Calculated properties

the surface reaction Rh(CH2CHCH2)3_ads → Rh(CH2CHCH2)2(CH2CHCH)_ads + H_ads on single-crystal Rh(100) was studied in r2SCAN+rVV10//rev-vdW-DF2 (remark: the same calculation in rev-vdW-DF2 missed its lab check; it probably has a faster way to split), where its Ea,app (from the gas-phase reactant) equals -4.70 eV.
the surface reaction MoO2F2_ads → MoO2F_ads + F_ads on Mo(110) with 14.3 × 10¹⁴ cm⁻² of preadsorbed Al (surface cell area 1.12 nm²) was studied in RPBE//rev-vdW-DF2, where its Ea,app (from the gas-phase reactant) equals -1.81 eV and its ΔΔE_TS (covered − clean, each vs. gas phase) equals 0.22 eV.